Calculated properties

- Si in Fd$\bar{3}$m, interstitial Mn at the perfect 60° dislocation, Burgers vector 1/2⟨110⟩, line along ⟨110⟩, glide plane (111), core structure: glide set, with a 5/7 ring and its core atoms paired along the line, one defect per 15.4 Å of line: dielectric-dependent r2SCAN hybrid on r2SCAN geometries (remark: the same calculation in r2SCAN missed its lab check) defect–dislocation binding energy for q = +1, positive for attraction 0.71 eV
- 4H-SiC in P63mc, H on C's site, 4H polytype, quasi-cubic (k) C site, charge +1, H relaxed off the site: HSE06 (partly with r2SCAN force constants) + T-matrix (remark: not checked against measurements; the defect's scattering is probably a little low; a charged defect's resonance can depend on the cell's size; from a small supercell, whose images affect the defect strongly; rough, as an atom is too loosely held to be harmonic) lowest resonant phonon-scattering frequency, sharp or broad, from the scattering phase shifts 3.7 THz
- cubic Y$_{2}$O$_{3}$, N–Si defect pair (N$_\text{O}$–Si$_\text{Y}$), charge +4, C1 symmetry, local vibrational mode: the 3rd highest of 6: DFT (r2SCAN) (remark: its lab check passed, but had no case like this) ω$_{harm}$ 874 1/cm, ω$_{harm}$ (defect ²⁸Si → ³⁰Si) 863 1/cm
- In-Ga-Zn oxide (amorphous, 2:1:3 metal atomic ratio), O atom (bonded to 4 In; 3.80 Å from the defect) at an O vacancy holding two H (charge 0; as two H on metals; the missing O was bonded to 3 In and 1 Zn; nearest metals In at 2.0 Å, Zn at 2.3 Å, In at 2.5 Å, In at 2.5 Å and Zn at 2.6 Å): HSE06 on r2SCAN geometries (remark: such values missed their lab check; a learned potential made the glass) ¹⁷O NMR quadrupolar coupling parameter C_Q -2.74 MHz
- beta-Si$_{3}$N$_{4}$, Tc substituting for Si (Tc$_\text{Si}$), net spin 2 μB at charge -3 and 3 μB at charge -4, in a metastable form at charge -3: DD-r2SCAN (remark: one charge is never the lowest (negative U); an unsure charge correction; one vibration describes it poorly; such values missed their lab check) Huang–Rhys factor S for relaxation in charge state -3 from the geometry of charge state -4 23, accepting-mode phonon energy ħΩ for charge state -3, along the -3/-4 configuration coordinate 54 meV, Huang–Rhys factor S for relaxation in charge state -4 from the geometry of charge state -3 20, accepting-mode phonon energy ħΩ for charge state -4, along the -3/-4 configuration coordinate 59 meV, spectral width of the emission at T = 0 K (e⁻ capture, initial q = -3) 0.44 eV, emission linewidth at 0 K for hole capture by the -4 charge state 0.46 eV
- molybdenum sulfide (MoS$_{2}$), primary knock-on molybdenum atom, 2H polytype, bonded to 6 S, 150-atom cell at 0 K, at r2SCAN+rVV10's lattice, kicked along [1 -0.71 -0.29 -0.73], 24° from pointing at a bonded neighbour, on a line that passes 1.0 Å from the S atom 2.2 Å ahead: r2SCAN molecular dynamics (remark: not checked against measurements) E$_{d}$ (any lasting lattice damage) 19.7 eV, TDE for Frenkel pair production (PKA or any other atom) 19.7 eV
- indium phosphide (InP) in F$\bar{4}$3m, Ni_In at the In core of the 30° Shockley partial dislocation, Burgers vector 1/6⟨112⟩, line along ⟨110⟩, glide plane (111), core structure: glide set, with its core atoms paired along the line, one defect per 16.7 Å of line: HSE06 on r2SCAN geometries (remark: not checked against measurements) equilibrium charge state q at the dislocation core for E$_{F}$ = E$_{VBM}$ + 65% of E$_{g}$ 0.00 e, equilibrium charge state q in the bulk for E$_{F}$ = E$_{VBM}$ + 65% of E$_{g}$ -1 e, charge transition level ε(0/-1) in the bulk, relative to the VBM 0.23 eV
- hydroxylated α-Al$_{2}$O$_{3}$(0001) termination with 15.3 μ-OH/nm², surface O atom (bonded to H and 2 Al, and to Al of the adsorbate; donating 2 H bonds to O; 0.1 Å above the adsorbate-free surface's top heavy atom) beside intact adsorbed AlH3(NMe3), coverage 0.73 per nm²: PBEsol ΔSCF on r2SCAN+rVV10 geometries (remark: its lab check passed, but had no case like this) E$_{B}$(O 1s) (adsorbate-free surface E$_{vac}$ = 0, calibrated to one experimental line) 536.16 eV, O 1s binding energy shift relative to the substrate peak 1.82 eV